Calculated properties

| Crystal | Case | Method | Remark | XPS chemical shift of O 1s from the substrate component [eV] |
|---|---|---|---|---|
| hydroxylated hexagonal La2O3(0001), with 10.0 OH per nm² | surface O atom (bonded to 4 La; 3.4 Å below the adsorbate-free surface's top heavy atom) beside reacted SiCl4 (split into Cl3Si (on O) and Cl (on La)), coverage 0.83 per nm² | HSE06 ΔSCF on r2SCAN+rVV10 geometries | its lab check passed, but had no case like this; one of several forms of this termination; the surface is metastable, as it has a lower form; the substrate's O line converged slowly; other products may be lower; a little less sure, as it converged slowly | -0.51 |